DFT results

Task: estimate the DFT-LDA result for a V_Te⁰ center (next to 3 Zr) in Zr3TaTe8 [R-3m, No. 166] (calculated in a cell of 24 atoms).
Answer: density of electronic states g(E) within roughly 0.4 eV on either side of the Fermi level 0.586 states/eV per atom

Q: What does optB88-vdW give for a neutral Pd-on-Sc antisite (14-fold site) in Sc3PdAg2 [P4/mmm] (24-atom cell)?
A: The density of electronic states g(E) within roughly 0.4 eV on either side of the Fermi level is 0.894 states/eV per atom.

Q: What does WC give for LaNi3Zn2 [Cmcm, No. 63]?
A: The density of electronic states g(E) within roughly 0.4 eV on either side of the Fermi level is 0.768 states/eV per atom.

Task: estimate the OFR2 result for MnNiZn3Cd3 [Amm2, No. 38].
Answer: density of electronic states g(E) within roughly 0.4 eV on either side of the Fermi level 0.389 states/eV per atom, spin polarisation of the electronic states near the Fermi level -13.95 % and largest atomic spin magnetic moment 3.467 Bohr magnetons

Task: estimate the r2SCAN meta-GGA result for AuZn [P213].
Answer: density of electronic states g(E) within roughly 0.4 eV on either side of the Fermi level 0.233 states/eV per atom

Q: What does r2SCAN+rVV10 give for MnPt8 [I4/mmm, No. 139]?
A: The density of electronic states g(E) within roughly 0.4 eV on either side of the Fermi level is 1.018 states/eV per atom, the spin polarisation of the electronic states near the Fermi level is 14.80 % and the largest atomic spin magnetic moment is 4.118 Bohr magnetons.

Q: What does OFR2 give for Mg2CdY3Cu3 [Amm2, No. 38]?
A: The density of electronic states g(E) within roughly 0.4 eV on either side of the Fermi level is 0.779 states/eV per atom and the ΔE_mix vs. P-62m MgYCu and P-62m CdYCu is -5.292 meV/atom.

Task: estimate the HSE06 hybrid DFT result for CoPd5Cu6Sn4 [Fmmm, No. 69].
Answer: density of electronic states g(E) within roughly 0.4 eV on either side of the Fermi level 0.300 states/eV per atom, spin polarisation of the electronic states near the Fermi level 0.62 % and largest atomic spin magnetic moment 1.987 Bohr magnetons

Q: What does optB86b-vdW give for an Au_Rh center in TiTaNbRh [P4mm, No. 99] (doped with 25% gold)?
A: The density of electronic states g(E) within roughly 0.4 eV on either side of the Fermi level is 0.863 states/eV per atom.

Q: What does DFT (PBEsol) give for an Y_i⁰ center in Y8NSe3S3 [R-3m, No. 166] (calculated in a cell of 30 atoms)?
A: The density of electronic states g(E) within roughly 0.4 eV on either side of the Fermi level is 0.435 states/eV per atom.

Q: What does DFT (PBEsol) give for an Ir_Mo⁰ center (site 2 of 3) in V6Mo5Ir [Immm, No. 71] (calculated in a cell of 24 atoms)?
A: The density of electronic states g(E) within roughly 0.4 eV on either side of the Fermi level is 0.601 states/eV per atom.

Task: estimate the DFT (PBEsol) result for InAl8 [I4/mmm, No. 139] (remark: doubtful).
Answer: density of electronic states g(E) within roughly 0.4 eV on either side of the Fermi level 0.441 states/eV per atom

Task: estimate the HSE06 hybrid DFT result for a B_N center (site 3 of 5) in Ti4Mo4C3N5 [P3m1, No. 156] (doped with 20% boron).
Answer: density of electronic states g(E) within roughly 0.4 eV on either side of the Fermi level 0.452 states/eV per atom

Q: What does MS-PBEl give for NbB [Fm-3m]?
A: The density of electronic states g(E) within roughly 0.4 eV on either side of the Fermi level is 0.216 states/eV per atom.

Task: estimate the v2-sregTM result for Ca2SnSb2 [C2/m, No. 12].
Answer: density of electronic states g(E) within roughly 0.4 eV on either side of the Fermi level 0.371 states/eV per atom

Q: What does r2SCAN meta-GGA give for a neutral Ta vacancy (next to 1 Nb, 8 Ru, 4 Ta and 1 Ti) in TiTa2Nb3Ru6 [I4mm] (24-atom cell) (remark: doubtful: the average over energy may be far from the value at the Fermi level itself, and can even change the other way)?
A: The density of electronic states g(E) within roughly 0.4 eV on either side of the Fermi level is 0.671 states/eV per atom.